With r²SCAN, we obtain for tetragonal Nb₃WCo₂ in P4/mmm a magnetic moment per atom of 0.55 μB/atom.